Simulation summary

HfThBr8 (I-4m2), on the lattice of HfThCl8 / DFT-r2SCAN / frequency of the lowest Γ-point optical mode (negative values denote imaginary frequencies) -52.25 cm^-1
ordered ZnSe0.8Te0.2 (I-4m2, tetragonal), -2% (100) biaxial strain / DFT-HSE06 / frequency of the lowest Γ-point optical mode (negative values denote imaginary frequencies) 47.41 cm^-1
TaWRu6 (P4/mmm, tetragonal) / DFT-PBEsol / frequency of the lowest Γ-point optical mode (negative values denote imaginary frequencies) 109.8 cm^-1 / basal-plane resistivity due to electron-phonon scattering at room temperature 11.86 μΩ cm / ρ_c (phonon-limited, 300 K) 13.83 μΩ cm / e-ph coupling constant 0.657 / electronic MFP λ_e (T = 300 K) 6.179 nm
ordered Ga0.75Al0.25Sb (P-43m, cubic), under 8 GPa pressure / DFT-PBEsol / frequency of the lowest Γ-point optical mode (negative values denote imaginary frequencies) 24.11 cm^-1 / directionally averaged lattice thermal conductivity κ_L at room temperature 13.49 W/m-K / mean κ_lat of the monoisotopic crystal at room temperature 13.65 W/m-K
AgCuGa2O4 (P-6m2, hexagonal) / DFT-r2SCAN (remark: doubtful) / frequency of the lowest Γ-point optical mode (negative values denote imaginary frequencies) 44.19 cm^-1
wurtzite CdS, -2.25% uniaxial deformation along [1-100], cell otherwise fixed / optB86b-vdW / frequency of the lowest Γ-point optical mode (negative values denote imaginary frequencies) 35.22 cm^-1
Ca4Cu3AuGa2 (Cm, monoclinic) / PET-MAD-S 1.6 (machine-learned potential) / frequency of the lowest Γ-point optical mode (negative values denote imaginary frequencies) 61.12 cm^-1
Cd3SSe2 (Cmc21, orthorhombic) / DFT-PBEsol / frequency of the lowest Γ-point optical mode (negative values denote imaginary frequencies) 35.37 cm^-1 / directionally averaged lattice thermal conductivity κ_L at room temperature 7.278 W/m-K / mean κ_lat of the monoisotopic crystal at room temperature 7.457 W/m-K